DFT results

With PBEsol, we obtain for rhombohedral Ge4P5N3 (R3) (remark: doubtful: the cell and its end members may not have kept one structure) an energy relative to the composition-weighted average of GeN2 and GeP2 in their Pa-3 forms of 150.2 meV per atom.